| Crystal | Space group | System | Theory | Remark | Result |
|---|---|---|---|---|---|
| Si | Fd-3m | interstitial Be at the 30° Shockley partial, Burgers vector 1/6⟨112⟩, line along ⟨110⟩, glide plane (111), core structure: glide set, with its core atoms paired along the line, one defect per 15.4 Å of line | r2SCAN | not checked against measurements | ε(+2/+1) − E_VBM in the bulk 0.14 eV; ε(+1/0) − E_VBM in the bulk 0.55 eV |
| carborundum (SiC) | P6_3mc, no. 186 | V on Si's site at the C core of the basal 90° Shockley partial, 4H polytype, Burgers vector 1/3⟨1-100⟩, line along ⟨11-20⟩, glide plane (0001), core structure: glide set, with the single-period reconstruction, one defect per 12.3 Å of line | r2SCAN | not checked against measurements | Fermi level above the bulk VBM at which the defect at the core changes between charge states +1 and 0 0.90 eV; Fermi level above the bulk VBM at which the defect at the core changes between charge states 0 and -1 1.85 eV; ε(+1/0) − E_VBM in the bulk 0.98 eV; ε(0/-1) − E_VBM in the bulk 1.76 eV |